First-principles data

formula, symmetry, system, functional, remark, result
hexagonal Ru, "P63/mmc, No. 194", "under uniaxial compression along [10-10], all other stress components relaxed", r2SCAN, -, transverse strain along [-12-10] at 0.8% compressive strain 0.2 %; transverse strain along [-12-10] at 2% compressive strain 0.6 %; transverse strain along [-12-10] at 4% compressive strain 1.3 %; transverse strain along [-12-10] at 6% compressive strain 2.1 %; transverse strain along [-12-10] at 8% compressive strain 3.3 %; transverse strain along [-12-10] at 10% compressive strain 5.0 %
cubic C, "Fd-3m, No. 227", "As–Mg complex (AsC–MgC), lowest-energy configuration for each charge state", r2SCAN, -, "algebraically smallest eigenvalue of Pij, the elastic dipole tensor, in the 0 charge state (positive if the crystal expands) 24.6 eV; intermediate eigenvalue of the elastic dipole tensor in charge state 0 (positive for lattice expansion) 67.8 eV; largest principal value of the elastic dipole tensor in charge state 0 (positive for lattice expansion) 67.8 eV"
tetragonal MgF2, "P42/mnm, No. 136", "cleavage along the (100) plane, rutile structure, cleaved between atomic layers 0.49 Å apart, both surfaces F-terminated", r2SCAN, not checked against measurements, relaxed work of separation W_sep in the 1×1 surface cell (both surfaces combined) 1.796 J m-2; unrelaxed cleavage energy (total for both faces) 2.23 J m-2; ideal cleavage strength (rigid separation) 16.7 GPa; opening displacement at peak traction 0.49 Å; unrelaxed work of separation per bond broken 0.97 eV
monolayer MoS2 on a polar monolayer of CuInP2Se6, -, "2×2 on 1×1 cells, the polar layer strained to fit, the polar layer's dipole towards MoS2, which lies on its side with the Cu", rev-vdW-DF2, not checked against measurements, ΔEC (MoS2 − polar layer) 0.089 eV; lowest conduction-band energy of MoS2 referred to the vacuum on the polar-layer side of the heterostructure -4.622 eV
gaseous ZrH2, -, name: zirconium dihydride, r²SCAN-D4//ωB97X-D3(BJ), "the singlet is spin-contaminated, so the true gap is probably about twice this", singlet energy relative to the triplet (without ZPE) 0.15 eV
hexagonal Ti5Si3, "P63/mcm, No. 193", "off-stoichiometric, +0.2 at.% Si", RPBE + transition-state theory with r²SCAN vibrations, the same calculation in r2SCAN missed its lab check on diffusion in compounds; a lower path may exist, "Ea(Df.u., ∥ c, 300 °C) for net transport of whole formula units, non-tracer 3.13 eV; log10[Df.u. (cm² s⁻¹)] for net mass transport, not tracer diffusion, at 100 °C, ∥ c -44.2; log10[Df.u. (cm² s⁻¹)] for net mass transport, not tracer diffusion, at 300 °C, ∥ c -29.4; log10[Df.u. (cm² s⁻¹)] for net mass transport, not tracer diffusion, at 400 °C, ∥ c -25.3"
an isolated pair of neutral Y and Rh atoms, -, "lowest electronic state found, spin-unrestricted", scalar-relativistic CCSD(T), "less sure, as one determinant describes the pair poorly; unlike r2SCAN's", twice the total spin projection (2S_z) at 0.6 Å 0.00
Si-I, -, "B–C complex (B_{Si}–C_{i}), lowest-energy configuration for each charge state", r2SCAN, -, "lowest eigenvalue of the elastic dipole tensor in charge state -1, with the Fermi level at the VBM (positive for lattice expansion) -10.1 eV; intermediate principal double-force moment of the defect (elastic dipole, positive = expansive), charge -1, Fermi level at the top of the valence band -5.5 eV; highest principal component of the elastic dipole tensor, P_max (charge state -1, Fermi level at the valence band maximum, positive for expansion of the host) 8.1 eV"
an isolated pair of neutral Pd and In atoms, -, "lowest electronic state found, spin-unrestricted", scalar-relativistic r²SCAN, -, twice the total spin projection (2S_z) at 1.4 Å 1; twice the total spin projection (2S_z) at 1.5 Å 1; twice the total spin projection (2S_z) at 1.6 Å 1; twice the total spin projection (2S_z) at 1.8 Å 1; twice the total spin projection (2S_z) at 2 Å 1; twice the total spin projection (2S_z) at 2.2 Å 1
an O vacancy near the interface of amorphous HfO2 on amorphous InGaZn4O7, -, "6.6 Å into the amorphous InGaZn4O7 from interface 2, at a site bonded to 1 Ga + 1 In + 2 Zn", HSE06, one site in one model, total spin magnetization in charge state 0 0.00 Bohr magnetons; shortest Ga-Zn internuclear distance across the vacancy with the defect in charge state 0 2.70 Å
clean Mo(110), -, "reaction MoO2Cl2 → MoO2Cl2* (between the inhibitors) at a full inhibitor layer of 1-hexyne (bound by BuCCH → C6H9* + ½ H2; 5.9 per nm²), less one molecule per cell,, supercell area 1.54 nm², p_gas = 10 Pa", transition-state theory on optB88-vdW//r²SCAN+rVV10, "not checked against measurements; from a constrained structure, not a true saddle; the top may be a constrained point on the way into the layer; with estimated vibrations", log10 of the rate constant from the adsorbed state in s⁻¹ at 400 °C 8.1
H atom loss from gas-phase BaH2⁻ to give BaH⁻, -, -, ωB97M-V//ωB97X-D3(BJ), not checked against measurements, ΔE_diss(0 K) 2.27 eV
Σ85 (920)[001] symmetric tilt grain boundary in fcc Rh, -, -, r²SCAN + Landauer transport, this method missed its lab check; may not be converged, AR 0.369 fΩ m²; mean reflection coefficient for electrons 46.6 %; G/A (Landauer) 1.263 ×10¹⁵ S/m²
K single atom on a free-standing 1H-TaS2 monolayer with a single O-for-S substitution in the top S layer, -, -, RPBE on rev-vdW-DF2 geometries, the same calculation in r2SCAN+rVV10 missed its lab check, "maximum binding energy over all sites, relative to the free atom (positive = bound) 3.23 eV; transition-state energy for penetration relative to the free atom 4.64 eV; energy relative to an adatom on the pristine sheet at its deepest site -0.24 eV; energy of the penetration transition state referenced to the adatom on the pristine sheet 7.63 eV"
InP (F-43m) with O on 3.12% of the P sites (6.1×10²⁰ cm⁻³), -, "periodic array of neutral dopants, at the undoped r2SCAN+rVV10 lattice, no spin-orbit coupling", TASK on r²SCAN geometries, not checked against measurements; its carriers are neither clearly free nor bound, calculated mean energy of the majority-spin in-gap impurity band above the valence band maximum 1.24 eV; calculated lower edge of the majority-spin in-gap impurity band relative to the VBM 0.74 eV; calculated top of the majority-spin in-gap impurity band relative to the VBM 1.35 eV; electron occupancy of the in-gap impurity band in the majority-spin channel 96 %; percentage oxygen character of the dopant-induced in-gap band in the majority spin channel 8 %; contribution of the atoms neighboring O to the majority-spin in-gap impurity band 35 %
the reaction Ir(CH3C(O)CC(CH3)O)(C2H4)2* → Ir(C2H4)2* + CH3C(O)CC(CH3)O* on Ir(211), -, -, optB88-vdW//rev-vdW-DF2, this method puts whole depositions too far uphill, "reaction energy E_rxn, non-interacting separate adsorbates -0.99 eV"